Simulation summary

Formula	Space group	Case	Method	Remark	Formation energy with Fermi level in mid gap [eV]	Most stable charge with Fermi level in mid gap [e]
rhombohedral Bi2Se3	R-3m	Sb on Bi's site, with the pure elements as reservoirs	rev-vdW-DF2 with HSE06 band edges	not checked against measurements	0.30	0.00
1T-hafnium disulfide	-	Ca atom occupying a Hf lattice site, with the pure elements as reservoirs	rev-vdW-DF2 with HSE06 band edges	not checked against measurements	1.69	-2